Simulation summary

[DD-PBE0 on HSE06 geometries] m-HfO₂, fluorine at the oxygen position paired with zirconium at the hafnium position (F_{O}–Zr_{Hf}), charge 0, spin 1/2, on the O site with 3 Hf at a mean 2.08 Å, about C1 symmetry, nucleus: Hf with 7 O at 2.04 to 2.25 Å, 5.79 Å from the atom with the most spin: atomic spin population (Voronoi partitioning) = 0.003 electrons
[r²SCAN on HSE06 geometries] 4H-SiC, vanadium at the silicon position, 4H polytype, charge -1, spin 1, on the quasi-cubic site of Si, about C3v symmetry, nucleus: Si with 4 C at 1.84 to 1.90 Å, 3.09 Å from the atom with the most spin, mean of 6 alike: atomic spin population (Voronoi partitioning) = 0.012 electrons